Computed values

- CaZrO$_3$ (perovskite), (110) film, +2% biaxial epitaxial strain, Pnma, a$_{pc}$ ≤ b$_{pc}$: GGA-PBEsol (remark: not checked against measurements) cell parameter a 3.982 Å, cell length b 3.982 Å, c 4.071 Å, V$_{cell}$/Z 64.50 Å3, average inter-octahedral bond angle at the shared anions 145.2 degrees, largest deviation of α, β or γ from 90° 2.6 degrees